DFT results

We ran RPA@PBEsol//r²SCAN+rVV10 on acetic acid adsorbed on α-quartz SiO2(0001) with 9.7 geminal silanols per nm² (coverage 0.70 per nm², intact) (remark: the same calculation in CCSD(T)-corrected RPA+rSE missed its lab check) and found that its adsorption energy (negative if bound) is -0.53 eV.